First-principles data

Q: What does r2SCAN meta-GGA give for Mg3Pt3Zn2 [No. 71]?
A: The heat of formation is -0.73 eV/atom.